Simulation summary

Calculations on an O atom (bonded to 2 In, 1 Ga and 1 Zn; 2.96 Å from the defect) at interstitial H (charge -1; as H on metal; nearest metals Zn at 1.7 Å, Zn at 1.8 Å, Zn at 2.9 Å, In at 3.0 Å and Ga at 3.6 Å) in reduced-density amorphous InGaZnO₄ (ρ = 5.24 g cm⁻³) with r²SCAN (remark: such values missed their lab check; a learned potential made the glass; usually not the lowest form at this charge; includes a lasting rearrangement of the glass; the sign means little, as η is near 1) yield a ¹⁷O NMR quadrupolar coupling parameter C_Q of -2.21 MHz and a quadrupole asymmetry parameter η of 0.98.